Cu3Pd7 [C2/m, monoclinic]
functional: r2SCAN meta-GGA
reflectance (450 nm): 62 %
reflectance (550 nm): 66 %
reflectance (633 nm): 69 %
reflectance (650 nm): 70 %

Ga4La3Pt7 [C2/m, monoclinic]
functional: r2SCAN meta-GGA
reflectance (450 nm): 51 %
reflectance (550 nm): 51 %
reflectance (633 nm): 51 %
reflectance (650 nm): 51 %